Relaxed structures from a DFT study of interstitial H near the interface of amorphous Al2O3 on monolayer MoS2

They can include metastable forms and reference structures, such as a clean host or a free molecule. Learned potentials proposed many of the starting structures, and made any amorphous part.

A periodic cell (Al60H9Mo16O94S32, charge +1), relaxed in r2SCAN+rVV10:
211
Lattice="12.6898 0 0 0 10.9897 0 0 0 19.6064" pbc="T T T"
S 3.6 1.68 1.538
S 6.769 1.68 1.539
S 9.938 1.677 1.543
S 5.18 4.42 1.543
S 8.352 4.423 1.536
S 11.534 4.423 1.531
S 0.427 7.17 1.514
S 3.606 7.162 1.532
S 6.765 7.168 1.549
S 9.931 7.18 1.533
S 2.028 9.913 1.545
S 5.188 9.92 1.537
S 8.352 9.922 1.539
S 11.494 9.919 1.55
S 0.397 1.69 1.608
S 2 4.42 1.561
Mo 2.016 0.766 3.096
Mo 5.183 0.763 3.095
Mo 8.349 0.76 3.097
Mo 11.513 0.753 3.114
Mo 0.417 3.528 3.13
Mo 3.595 3.506 3.104
Mo 6.769 3.508 3.102
Mo 9.944 3.518 3.093
Mo 5.179 6.246 3.105
Mo 2.012 6.261 3.087
Mo 8.358 6.251 3.094
Mo 11.529 6.263 3.074
Mo 0.408 8.997 3.076
Mo 3.612 8.989 3.091
Mo 6.772 9.009 3.098
Mo 9.931 9.005 3.106
S 11.516 4.461 4.643
S 0.422 7.174 4.64
S 9.948 7.17 4.646
S 2.001 9.895 4.605
S 0.422 1.676 4.67
S 3.599 1.67 4.65
S 6.766 1.677 4.66
S 9.934 1.688 4.651
S 2.015 4.444 4.667
S 5.181 4.416 4.665
S 8.358 4.423 4.659
S 3.595 7.166 4.658
S 6.77 7.171 4.654
S 5.184 9.92 4.656
S 8.351 9.923 4.666
S 11.528 9.908 4.661
H 1.956 10.641 6.593
H 8.324 7.022 6.751
H 9.036 2.049 7.081
H 3.207 2.331 7.315
O 11.382 3.52 7.328
O 2.235 2.639 7.361
O 2.283 10.914 7.464
O 10.547 9.164 7.64
O 11.652 6.596 7.682
O 8.514 6.912 7.695
O 12.344 0.653 7.831
O 4.709 2.044 7.778
O 9.442 1.664 7.864
O 0.754 8.91 7.861
O 6.637 4.565 7.977
O 3.848 4.796 8.103
Al 12.002 4.907 8.11
O 1.071 5.352 8.058
Al 1.337 1.318 8.235
Al 11.24 2.037 8.168
Al 10.228 7.567 8.166
Al 11.995 9.884 8.215
Al 0.774 7.156 8.295
O 2.728 7.582 8.311
Al 5.245 3.616 8.387
Al 2.193 4.064 8.474
Al 2.525 9.384 8.472
O 4.544 9.896 8.45
Al 7.121 6.082 8.575
O 5.615 7.146 8.583
Al 5.148 0.618 8.697
Al 3.956 6.425 8.758
O 6.819 1.085 9.128
O 0.498 2.772 9.222
Al 8.537 1.413 9.392
Al 5.534 8.734 9.384
O 2.361 1.106 9.676
O 11.573 4.848 9.849
O 10.876 1.943 9.935
O 10.109 7.243 9.876
O 0.246 7.325 10.006
O 12.017 9.913 10.004
O 9.365 0.055 10.158
O 5.263 3.416 10.189
O 2.628 3.768 10.163
O 2.178 9.648 10.249
O 7.611 6.189 10.276
O 6.898 9.357 10.261
O 4.863 0.561 10.517
O 3.7 6.179 10.522
O 8.018 2.582 10.637
Al 1.621 2.39 10.658
Al 11.792 3.292 10.666
Al 11.529 6.423 10.736
Al 11.219 0.302 10.81
Al 6.197 1.947 10.848
O 4.675 8.572 10.918
Al 0.578 8.867 10.906
Al 3.137 0.146 10.961
Al 3.991 4.468 11.103
Al 8.245 10.12 11.091
Al 8.935 7.165 11.28
O 0.158 0.918 11.402
Al 3.417 7.577 11.632
Al 6.835 5.618 11.74
O 0.496 3.252 11.847
O 9.178 8.845 11.836
Al 5.652 9.952 11.769
O 7.074 0.177 12.027
O 10.568 3.548 12.031
Al 8.852 3.138 12.052
O 10.232 6.246 12.086
O 2.618 1.678 12.159
O 1.761 7.948 12.152
O 5.322 4.978 12.284
O 12.568 5.721 12.259
O 12.052 8.445 12.325
O 3.928 10.352 12.446
O 10.626 10.858 12.503
O 5.88 2.301 12.623
O 2.872 4.406 12.646
O 7.725 4.346 12.669
O 7.723 6.828 12.688
Al 0.756 1.549 12.92
Al 10.544 9.138 13.016
Al 1.004 4.449 13.098
Al 10.96 4.964 13.078
Al 0.454 7.196 13.138
O 8.824 1.844 13.224
O 6.228 9.036 13.239
O 4.012 7.149 13.321
Al 7.087 1.274 13.624
Al 3.209 2.725 13.622
Al 10.32 1.075 13.72
Al 6.085 3.841 13.664
O 1.425 0.05 13.817
Al 3.163 10.844 13.89
Al 3.381 5.621 14.013
Al 8.132 5.763 14.028
O 12.009 1.559 14.103
O 1.483 2.877 14.151
O 1.553 5.899 14.165
Al 4.913 8.398 14.181
O 12.182 4.364 14.319
O 9.657 4.866 14.313
O 4.34 3.917 14.492
O 9.455 8.677 14.467
O 3.757 1.318 14.676
O 12.077 7.171 14.677
O 6.864 2.66 14.833
O 6.574 5.297 14.757
Al 7.495 9.175 14.757
O 6.935 10.94 14.826
O 11.706 9.779 14.935
O 3.684 9.515 14.97
Al 0.256 10.979 15.115
O 9.766 0.454 15.227
Al 12.616 2.853 15.393
O 6.03 8.207 15.54
Al 0.061 5.663 15.666
O 8.447 6.617 15.705
Al 10.144 7.142 15.736
O 3.677 5.926 15.816
Al 9.946 4.359 16.022
Al 12.527 8.405 16.005
Al 10.033 9.818 16.033
O 10.821 2.835 16.234
Al 4.412 4.362 16.248
O 1.143 9.648 16.215
O 0.519 1.321 16.279
Al 4.093 1.461 16.424
O 11.013 5.693 16.413
O 8.234 9.646 16.444
O 0.698 4.147 16.493
Al 7.16 5.511 16.46
Al 2.861 9.567 16.525
Al 7.03 2.792 16.596
O 0.965 7.029 16.628
Al 7.094 0.076 16.651
Al 9.872 1.415 16.694
O 3.379 3.04 16.838
O 8.357 4.166 16.759
O 10.88 8.36 16.775
O 5.752 1.381 16.913
O 5.934 4.212 17.047
Al 2.628 6.641 17.101
O 3.021 0.228 17.226
O 8.179 1.488 17.152
Al 5.492 8.217 17.182
O 3.642 8.177 17.352
O 10.577 0.01 17.49
Al 1.987 3.849 17.639
Al 1.367 0.819 17.711
O 6.344 6.732 17.703
O 5.942 9.855 17.722
H 11.343 10.857 18.079
O 2.691 5.314 18.193
H 5.45 10.309 18.418
H 6.122 6.282 18.529
O 1.547 2.394 18.583
O 0.338 10.846 18.693
H 0.593 10.053 19.166
H 1.033 2.397 19.414

A periodic cell (Al60H9Mo16O94S32, net moment 1 μB), relaxed in r2SCAN+rVV10:
211
Lattice="12.6898 0 0 0 10.9897 0 0 0 19.6064" pbc="T T T"
S 3.558 1.706 1.505
S 6.725 1.709 1.503
S 9.893 1.707 1.513
S 5.138 4.449 1.505
S 1.954 4.455 1.515
S 8.309 4.453 1.5
S 11.485 4.458 1.497
S 0.379 7.206 1.488
S 3.562 7.192 1.499
S 6.72 7.195 1.513
S 9.888 7.211 1.503
S 1.983 9.943 1.529
S 5.146 9.949 1.502
S 11.448 9.949 1.525
S 8.309 9.951 1.507
S 0.349 1.717 1.582
Mo 11.482 6.293 3.042
Mo 1.974 0.8 3.066
Mo 5.14 0.791 3.057
Mo 8.302 0.791 3.06
Mo 11.46 0.78 3.085
Mo 3.548 3.537 3.059
Mo 6.725 3.539 3.061
Mo 0.369 3.564 3.087
Mo 9.897 3.551 3.056
Mo 1.964 6.291 3.051
Mo 5.134 6.272 3.066
Mo 8.313 6.278 3.056
Mo 0.357 9.026 3.053
Mo 3.575 9.016 3.057
Mo 6.727 9.037 3.06
Mo 9.884 9.035 3.074
S 0.376 1.712 4.629
S 3.561 1.705 4.608
S 6.721 1.708 4.618
S 9.882 1.722 4.613
S 5.136 4.443 4.619
S 1.972 4.472 4.62
S 8.312 4.453 4.617
S 11.471 4.49 4.603
S 0.378 7.2 4.606
S 3.552 7.193 4.617
S 6.726 7.198 4.613
S 9.899 7.199 4.61
S 1.962 9.929 4.574
S 11.478 9.939 4.629
S 5.144 9.95 4.616
S 8.302 9.953 4.627
H 2.021 10.651 6.571
H 8.381 6.962 6.743
H 9.035 1.813 7.002
H 3.212 2.317 7.3
O 11.409 3.5 7.33
O 2.247 2.628 7.367
O 2.3 10.903 7.468
O 11.678 6.574 7.699
O 8.546 6.887 7.696
O 10.564 9.145 7.669
O 12.359 0.636 7.836
O 9.452 1.603 7.844
O 4.732 2.039 7.789
O 0.772 8.892 7.875
O 6.668 4.553 7.987
Al 11.23 2.007 8.134
O 3.883 4.791 8.094
Al 12.028 4.88 8.116
O 1.096 5.337 8.067
Al 1.345 1.307 8.237
Al 10.252 7.543 8.175
Al 12.015 9.868 8.221
Al 0.79 7.137 8.297
O 2.753 7.571 8.318
Al 5.276 3.607 8.385
O 4.578 9.892 8.443
Al 2.235 4.061 8.459
Al 2.537 9.372 8.465
Al 7.151 6.07 8.577
O 5.648 7.139 8.577
Al 5.181 0.61 8.69
Al 3.99 6.418 8.749
O 6.852 1.069 9.131
O 0.514 2.754 9.242
Al 8.574 1.396 9.395
Al 5.566 8.729 9.37
O 2.367 1.091 9.68
O 10.857 1.927 9.903
O 11.601 4.817 9.858
O 10.131 7.213 9.887
O 0.266 7.303 10.013
O 12.04 9.899 10.015
O 2.668 3.759 10.146
O 9.383 0.03 10.175
O 5.302 3.418 10.194
O 2.198 9.634 10.248
O 7.625 6.173 10.285
O 6.925 9.341 10.265
O 4.884 0.563 10.509
O 3.738 6.163 10.515
O 8.044 2.56 10.644
Al 1.659 2.396 10.656
Al 11.828 3.24 10.651
Al 11.555 6.39 10.741
Al 11.216 0.283 10.808
Al 6.221 1.935 10.852
O 4.699 8.565 10.897
Al 0.597 8.846 10.908
Al 3.162 0.136 10.952
Al 4.023 4.453 11.101
Al 8.266 10.096 11.107
Al 8.959 7.136 11.289
O 0.122 0.942 11.405
Al 3.442 7.572 11.61
O 0.535 3.251 11.848
Al 6.853 5.591 11.751
O 9.2 8.818 11.848
Al 5.673 9.928 11.769
O 7.09 0.158 12.034
O 10.603 3.508 12.032
Al 8.879 3.118 12.057
O 10.257 6.211 12.094
O 1.788 7.934 12.145
O 2.631 1.661 12.153
O 5.335 4.963 12.312
O 12.598 5.705 12.272
O 12.081 8.426 12.339
O 3.951 10.334 12.428
O 10.637 10.832 12.512
O 5.891 2.288 12.631
O 2.911 4.368 12.634
O 7.747 4.32 12.668
O 7.75 6.801 12.696
Al 0.774 1.545 12.912
Al 10.57 9.113 13.026
Al 1.046 4.435 13.105
Al 10.992 4.928 13.079
Al 0.498 7.176 13.144
O 8.841 1.822 13.227
O 6.251 9.012 13.239
O 4.05 7.141 13.272
Al 7.103 1.258 13.629
Al 3.238 2.71 13.639
Al 10.34 1.056 13.723
Al 6.08 3.823 13.704
O 1.442 0.029 13.79
Al 3.181 10.809 13.872
Al 3.467 5.593 13.978
Al 8.162 5.726 14.028
O 12.028 1.544 14.104
O 1.506 2.854 14.157
O 1.617 5.867 14.162
Al 4.943 8.353 14.183
O 12.216 4.348 14.329
O 9.681 4.819 14.31
O 4.328 3.914 14.55
O 9.486 8.637 14.478
O 3.793 1.276 14.648
O 6.604 5.277 14.748
O 12.15 7.154 14.69
O 6.878 2.634 14.839
Al 7.518 9.156 14.761
O 6.962 10.918 14.829
O 11.719 9.762 14.945
O 3.716 9.485 14.953
Al 0.288 10.945 15.102
O 9.786 0.44 15.232
Al 12.63 2.823 15.395
O 6.065 8.192 15.544
Al 0.081 5.638 15.675
O 3.804 6.033 15.722
O 8.465 6.578 15.711
Al 10.141 7.134 15.761
Al 9.948 4.341 16.03
Al 12.559 8.376 16.017
Al 10.069 9.807 16.041
O 1.191 9.592 16.145
O 10.836 2.82 16.241
O 0.547 1.286 16.271
Al 4.128 1.414 16.394
Al 4.307 4.418 16.397
O 11.025 5.678 16.403
O 8.268 9.626 16.442
O 0.702 4.119 16.517
Al 7.148 5.48 16.458
Al 2.896 9.544 16.513
Al 7.019 2.773 16.604
Al 7.124 0.055 16.658
Al 9.887 1.399 16.704
O 1.009 6.974 16.663
O 3.359 2.938 16.803
O 8.354 4.143 16.763
O 10.911 8.339 16.784
O 5.775 1.347 16.911
O 5.912 4.193 17.033
Al 2.71 6.643 17.003
O 3.046 0.193 17.206
O 8.194 1.474 17.154
Al 5.532 8.201 17.19
O 3.679 8.169 17.352
O 10.596 10.981 17.492
Al 2.006 3.759 17.614
Al 1.399 0.788 17.707
O 6.381 6.719 17.707
O 5.983 9.832 17.734
O 2.984 5.171 17.902
H 11.366 10.824 18.076
H 5.534 10.258 18.477
O 1.554 2.352 18.596
H 6.266 6.346 18.593
O 0.361 10.736 18.584
H 0.615 10.207 19.344
H 1.02 2.348 19.423

A periodic cell (Al60H9Mo16O94S32, charge -1), relaxed in r2SCAN+rVV10:
211
Lattice="12.6898 0 0 0 10.9897 0 0 0 19.6064" pbc="T T T"
S 5.163 10.08 1.375
S 3.518 1.773 1.489
S 6.689 1.803 1.475
S 9.861 1.796 1.49
S 1.917 4.514 1.473
S 5.093 4.548 1.477
S 11.444 4.534 1.474
S 8.27 4.557 1.471
S 0.317 7.275 1.474
S 3.486 7.31 1.497
S 6.665 7.29 1.48
S 9.84 7.31 1.48
S 1.954 9.972 1.544
S 8.267 10.041 1.486
S 11.408 10.041 1.48
S 0.321 1.78 1.565
Mo 5.12 0.841 3.032
Mo 8.267 0.885 3.033
Mo 3.513 3.615 3.034
Mo 6.692 3.642 3.033
Mo 9.851 3.641 3.032
Mo 1.871 6.33 3.03
Mo 5.077 6.37 3.04
Mo 8.265 6.381 3.03
Mo 11.424 6.37 3.025
Mo 0.248 9.085 3.047
Mo 3.701 9.195 3.039
Mo 6.644 9.162 3.034
Mo 1.937 0.857 3.054
Mo 11.425 0.85 3.066
Mo 0.345 3.637 3.065
Mo 9.865 9.143 3.055
S 1.948 9.96 4.542
S 0.345 1.78 4.612
S 3.53 1.776 4.581
S 6.686 1.804 4.592
S 9.846 1.812 4.587
S 1.94 4.532 4.612
S 5.093 4.541 4.593
S 8.27 4.558 4.591
S 11.428 4.561 4.584
S 0.32 7.259 4.592
S 3.48 7.31 4.571
S 6.672 7.296 4.588
S 9.845 7.293 4.593
S 8.255 10.046 4.598
S 11.43 10.036 4.645
S 5.168 10.082 4.693
H 2.051 10.659 6.567
H 8.423 6.94 6.741
H 8.938 1.549 6.917
H 3.211 2.279 7.289
O 11.436 3.458 7.309
O 2.257 2.605 7.38
O 2.28 10.89 7.489
O 11.701 6.504 7.74
O 8.575 6.865 7.698
O 10.583 9.101 7.725
O 12.338 0.612 7.839
O 9.395 1.511 7.764
O 4.757 2.034 7.808
O 0.773 8.857 7.911
Al 11.148 1.951 8.034
O 6.716 4.54 7.999
O 3.943 4.8 8.059
O 1.126 5.305 8.08
Al 12.063 4.797 8.159
Al 10.281 7.487 8.189
Al 12.029 9.847 8.244
Al 1.318 1.302 8.255
Al 0.789 7.096 8.307
O 2.769 7.557 8.336
Al 5.323 3.599 8.38
Al 2.315 4.072 8.404
Al 2.529 9.355 8.469
O 4.594 9.889 8.453
Al 7.181 6.063 8.578
O 5.679 7.136 8.582
Al 5.222 0.6 8.686
Al 4.025 6.418 8.74
O 6.888 1.062 9.15
O 0.525 2.719 9.269
Al 8.633 1.398 9.399
Al 5.574 8.723 9.373
O 2.332 1.075 9.71
O 10.726 1.908 9.793
O 11.628 4.703 9.897
O 10.158 7.144 9.899
O 0.269 7.256 10.031
O 2.745 3.781 10.097
O 12.071 9.911 10.052
O 5.349 3.428 10.198
O 9.363 10.964 10.18
O 7.642 6.158 10.294
O 6.925 9.32 10.286
O 2.199 9.619 10.26
O 4.893 0.574 10.501
O 3.784 6.156 10.511
Al 1.739 2.469 10.634
O 8.065 2.538 10.662
Al 11.864 3.047 10.663
Al 11.574 6.286 10.738
Al 11.119 0.244 10.792
Al 6.248 1.926 10.846
Al 3.18 0.127 10.942
O 4.699 8.563 10.899
Al 0.602 8.8 10.915
Al 4.074 4.456 11.102
Al 8.263 10.054 11.138
Al 8.992 7.09 11.298
O 12.546 1.15 11.404
Al 3.457 7.553 11.61
O 0.617 3.286 11.838
Al 6.882 5.568 11.761
Al 5.68 9.905 11.783
O 9.223 8.773 11.85
O 7.096 0.126 12.057
O 2.618 1.653 12.132
Al 8.899 3.09 12.075
O 10.638 3.415 12.062
O 10.267 6.133 12.093
O 1.802 7.902 12.145
O 5.362 4.955 12.33
O 12.612 5.688 12.292
O 12.103 8.42 12.365
O 3.963 10.339 12.423
O 10.599 10.796 12.526
O 5.9 2.27 12.632
O 2.947 4.354 12.626
O 7.766 4.294 12.677
O 7.78 6.771 12.71
Al 0.744 1.586 12.877
Al 1.077 4.437 13.115
Al 11.014 4.863 13.083
Al 10.583 9.087 13.05
O 8.836 1.795 13.242
Al 0.509 7.158 13.155
O 6.259 8.982 13.247
O 4.067 7.124 13.27
Al 7.104 1.232 13.639
Al 3.244 2.692 13.638
O 1.414 0.021 13.706
Al 10.344 1.042 13.725
Al 6.092 3.8 13.716
Al 3.159 10.787 13.857
Al 3.498 5.573 13.982
Al 8.185 5.69 14.04
O 12.032 1.532 14.111
O 1.517 2.844 14.156
O 1.648 5.853 14.166
Al 4.952 8.331 14.197
O 12.238 4.328 14.343
O 9.699 4.77 14.319
O 9.491 8.606 14.49
O 3.776 1.25 14.642
O 4.336 3.891 14.558
O 12.17 7.133 14.701
O 6.883 2.61 14.845
O 6.622 5.253 14.757
Al 7.526 9.134 14.778
O 6.965 10.893 14.843
O 3.718 9.468 14.936
O 11.718 9.745 14.931
Al 0.292 10.932 15.059
O 9.798 0.428 15.241
Al 12.646 2.802 15.407
O 6.072 8.178 15.559
Al 0.09 5.618 15.693
O 3.833 6.022 15.719
O 8.484 6.543 15.722
Al 10.151 7.117 15.777
Al 9.958 4.317 16.046
Al 12.576 8.362 16.015
Al 10.082 9.794 16.048
O 1.215 9.567 16.07
O 0.57 1.252 16.249
O 10.851 2.8 16.261
Al 4.131 1.388 16.392
Al 4.304 4.401 16.422
O 11.035 5.66 16.412
O 8.284 9.606 16.448
O 0.715 4.098 16.53
Al 7.155 5.452 16.473
Al 2.907 9.522 16.504
Al 7.021 2.746 16.612
Al 7.126 0.029 16.678
Al 9.896 1.38 16.719
O 1.026 6.956 16.671
O 3.363 2.908 16.805
O 8.362 4.114 16.771
O 10.93 8.327 16.785
O 5.78 1.326 16.902
O 5.918 4.167 17.034
Al 2.73 6.626 17.001
O 3.051 0.167 17.19
O 8.199 1.449 17.162
Al 5.548 8.182 17.213
O 3.692 8.15 17.341
O 10.615 10.961 17.494
Al 2.015 3.727 17.633
Al 1.405 0.755 17.698
O 6.402 6.699 17.718
O 5.998 9.811 17.748
O 3.014 5.138 17.874
H 11.378 10.788 18.084
O 0.4 10.635 18.527
O 1.538 2.314 18.586
H 6.353 6.381 18.634
H 5.651 10.176 18.584
H 1.027 2.305 19.434
H 0.643 10.242 19.373

A periodic cell (Al60H9Mo16O94S32, charge +1), relaxed in r2SCAN+rVV10:
211
Lattice="12.6898 0 0 0 10.9897 0 0 0 19.6064" pbc="T T T"
S 3.66 1.62 1.519
S 6.827 1.622 1.522
S 9.996 1.622 1.527
S 2.062 4.374 1.528
S 5.245 4.37 1.518
S 8.412 4.373 1.518
S 11.59 4.373 1.511
S 0.485 7.124 1.499
S 3.668 7.115 1.513
S 6.827 7.121 1.529
S 9.988 7.13 1.516
S 2.089 9.86 1.535
S 5.248 9.864 1.523
S 8.411 9.866 1.526
S 11.555 9.866 1.536
S 0.454 1.629 1.595
Mo 2.077 0.711 3.083
Mo 5.242 0.707 3.081
Mo 8.409 0.707 3.082
Mo 11.57 0.699 3.099
Mo 0.477 3.477 3.102
Mo 3.655 3.453 3.076
Mo 6.83 3.454 3.081
Mo 10.004 3.465 3.075
Mo 2.074 6.212 3.067
Mo 5.242 6.198 3.082
Mo 8.414 6.201 3.078
Mo 11.587 6.212 3.057
Mo 0.47 8.947 3.065
Mo 3.672 8.936 3.078
Mo 6.831 8.953 3.086
Mo 9.991 8.953 3.093
S 3.658 1.623 4.633
S 6.825 1.625 4.643
S 9.993 1.636 4.636
S 2.076 4.392 4.637
S 5.239 4.364 4.638
S 8.417 4.37 4.64
S 11.58 4.407 4.62
S 0.483 7.121 4.624
S 3.656 7.111 4.64
S 6.828 7.116 4.641
S 10.005 7.116 4.633
S 2.064 9.843 4.599
S 5.243 9.867 4.643
S 11.587 9.856 4.649
S 0.48 1.628 4.65
S 8.41 9.87 4.652
H 1.884 10.676 6.592
H 8.296 7.048 6.777
H 8.931 2.112 7.072
H 3.172 2.367 7.31
O 11.364 3.536 7.326
O 2.204 2.678 7.36
O 2.213 10.948 7.461
O 11.627 6.607 7.694
O 8.491 6.935 7.72
O 10.508 9.173 7.664
O 12.294 0.679 7.836
O 9.356 1.713 7.838
O 4.675 2.099 7.804
O 0.713 8.927 7.865
O 6.631 4.593 8.018
Al 11.153 2.041 8.119
O 3.836 4.843 8.111
Al 11.986 4.917 8.115
O 1.052 5.378 8.057
Al 1.292 1.363 8.24
Al 10.207 7.573 8.188
Al 11.957 9.903 8.22
Al 0.743 7.175 8.303
O 2.698 7.618 8.337
Al 5.225 3.662 8.412
O 4.496 9.961 8.419
Al 2.186 4.103 8.471
Al 2.473 9.422 8.472
Al 7.093 6.121 8.601
O 5.589 7.182 8.565
Al 5.101 0.669 8.713
Al 3.933 6.465 8.782
O 6.77 1.156 9.159
O 0.502 2.813 9.243
Al 5.485 8.783 9.326
Al 8.497 1.468 9.395
O 2.354 1.149 9.661
O 10.846 1.961 9.891
O 11.561 4.848 9.854
O 10.092 7.221 9.899
O 0.214 7.332 10.018
O 11.969 9.922 10.011
O 9.323 0.093 10.127
O 5.252 3.47 10.224
O 2.633 3.832 10.164
O 6.833 9.432 10.199
O 2.107 9.691 10.246
O 7.561 6.244 10.315
O 4.829 0.581 10.544
Al 11.812 3.273 10.637
O 3.713 6.219 10.554
Al 1.65 2.45 10.655
O 8.004 2.618 10.664
Al 11.19 0.338 10.787
Al 11.509 6.409 10.752
O 4.6 8.638 10.837
Al 6.182 2.001 10.87
Al 0.536 8.879 10.909
Al 3.067 0.179 10.973
Al 8.19 10.151 11.03
Al 3.988 4.512 11.133
Al 8.92 7.165 11.292
O 0.123 0.948 11.388
Al 3.401 7.644 11.643
Al 5.546 10.037 11.685
O 0.506 3.27 11.846
Al 6.808 5.67 11.79
O 9.122 8.87 11.778
O 7.052 0.204 12.026
O 10.584 3.518 12.013
O 2.607 1.718 12.136
Al 8.858 3.16 12.072
O 10.188 6.212 12.129
O 1.722 7.961 12.16
O 12.545 5.71 12.267
O 11.996 8.429 12.333
O 5.312 5.014 12.361
O 3.841 10.359 12.422
O 10.594 10.901 12.47
O 5.868 2.347 12.655
O 2.89 4.41 12.67
O 7.732 4.387 12.673
O 7.715 6.871 12.746
Al 0.771 1.546 12.902
Al 10.493 9.195 12.971
Al 1.022 4.438 13.104
Al 10.978 4.91 13.081
Al 0.417 7.186 13.134
O 6.099 9.092 13.12
O 8.818 1.866 13.25
O 4.029 7.199 13.296
Al 7.09 1.304 13.62
Al 3.237 2.73 13.647
Al 10.311 1.074 13.738
Al 6.07 3.891 13.738
O 1.441 0.044 13.791
Al 3.174 10.784 13.928
Al 3.407 5.67 13.999
Al 8.223 5.724 14.006
O 12.017 1.531 14.094
O 1.502 2.854 14.154
O 1.542 5.903 14.16
O 12.214 4.321 14.322
O 9.686 4.699 14.317
Al 4.974 8.344 14.276
O 9.303 8.962 14.348
Al 7.479 9.232 14.306
O 3.809 1.291 14.637
O 4.321 3.98 14.594
O 11.991 7.082 14.699
O 6.686 5.286 14.843
O 7.059 10.936 14.821
O 6.858 2.675 14.851
O 11.697 9.72 14.887
O 3.758 9.484 15.02
Al 0.26 10.926 15.08
O 9.785 0.436 15.257
Al 12.643 2.788 15.389
O 6.363 8.244 15.384
O 8.692 6.604 15.582
Al 0.117 5.574 15.667
O 3.733 6.132 15.73
Al 10.376 6.947 15.811
Al 9.967 4.246 16.034
Al 12.565 8.373 15.997
Al 10.029 9.755 15.969
O 1.159 9.619 16.114
O 0.531 1.26 16.265
O 10.864 2.757 16.27
Al 4.143 1.427 16.386
Al 4.199 4.524 16.395
O 0.739 4.067 16.494
O 11.098 5.508 16.498
Al 7.351 5.638 16.486
Al 7.101 2.763 16.581
O 0.918 6.935 16.62
Al 2.876 9.516 16.572
Al 7.128 0.087 16.664
Al 9.943 1.337 16.745
O 10.899 8.311 16.741
O 8.301 9.586 16.682
O 3.401 2.956 16.818
O 8.352 4.139 16.777
O 5.808 1.411 16.894
Al 7.01 8.376 17.043
Al 2.642 6.726 17.081
O 3.057 0.216 17.18
O 8.237 1.474 17.16
O 5.856 4.27 17.165
O 10.648 10.909 17.484
Al 2.012 3.725 17.615
O 3.239 8.238 17.613
Al 1.407 0.752 17.68
O 6.968 6.803 17.694
O 6.147 9.834 17.681
O 2.973 5.161 17.862
H 5.807 4.411 18.126
H 11.406 10.739 18.074
H 5.327 9.915 18.173
O 1.558 2.317 18.585
O 0.428 10.727 18.663
H 0.749 9.928 19.085
H 1.043 2.299 19.42
